The (11-20) facet of In5As2Sb3 (R-3m, rhombohedral) (8.2 Å slab) was studied in DFT (PBEsol), where its surface formation energy equals 0.48 J m-2.